Simulation summary

When rhombohedral YScP₂ [R3̄m] is calculated with LDA, the E_f is -1.64 eV per atom.
When orthorhombic Ti₃TeSe [Cmcm] is calculated with rMS-RPBEl (remark: doubtful: it includes the strain energy of another functional's geometry), the E_f is -0.73 eV per atom.
When In3PAs2 [I4/mmm] is calculated with TM (remark: doubtful: it includes the strain energy of another functional's geometry), the E_f is -0.06 eV per atom.
We ran r²SCAN on Y2Rh2Cu [Immm] and found that its E_f is -0.70 eV per atom.
When In2GaAl2P5 [I-4m2] is calculated with PBEsol, the E_f is -0.38 eV per atom.
When tetragonal YRhCuSi₂ [I4̄m2] is calculated with MS2, the E_f is -0.72 eV per atom.
When cubic VMg₃Se₄ [P4̄3m] is calculated with mBEEF, the E_f is -1.04 eV per atom.
When tetragonal AlAsSiO [P4/nmm] is calculated with PBEsol, the E_f is -0.97 eV per atom.
When tetragonal RhNi₂AgAl₄ [P4/mmm] is calculated with TM, the E_f is -0.53 eV per atom.
We ran PET-OMAD-S (machine-learned potential) on hexagonal KBC [P6₃/mmc] and found that its E_f is 0.18 eV per atom.
When SrPd2Zn [R-3m] is calculated with MACE-MPA-0 (machine-learned potential), the E_f is -0.60 eV per atom.
We ran LAK on pseudobrookite-type aluminum titanate (remark: doubtful: it includes the strain energy of another functional's geometry) and found that its E_f is -3.34 eV per atom. In experiments on it, the formation enthalpy is -629.9 kcal/mol (298 K).
We ran PBEsol on SrRhZnAl2 [I4mm] and found that its E_f is -0.47 eV per atom.
When YAgSe2 [P-421m] is calculated with PBEsol, the E_f is -1.23 eV per atom.
When Sn2Si3 [Cm] is calculated with PBEsol, the E_f is 0.12 eV per atom.
When rhombohedral Ti₇TaC₄ [R3m] is calculated with optB88-vdW, the E_f is -0.71 eV per atom.
We ran r2SCAN+D3(BJ) on tetragonal lanthanum orthoantimonate [I4₁/a] and found that its E_f is -2.57 eV per atom.
When rhombohedral KHI₂ [R3̄m] is calculated with SevenNet-0 (machine-learned potential) (remark: doubtful: it relaxed to a cell whose proportions differ from the given one's by over 8%), the E_f is -0.82 eV per atom.
We ran r2SCAN+SOC on triclinic MgIn₂SeSTe₂ [P1] and found that its E_f is -0.79 eV per atom.
When rhombohedral LaAuGa₂ [R3̄m] is calculated with r2SCAN+SOC (remark: doubtful: it includes the strain energy of another functional's geometry), the E_f is -0.74 eV per atom.
We ran PBEsol on tetragonal CsNaCaH₄ [I4mm] and found that its E_f is -0.27 eV per atom.
When HfTiMnCo [P4mm] is calculated with HSE06, the E_f is 0.13 eV per atom.
We ran PBEsol on AgAuIn2 [P-3m1] and found that its E_f is -0.12 eV per atom.
When ScIrRh6 [Fm-3m] is calculated with r2SCAN+SOC, the E_f is -0.40 eV per atom.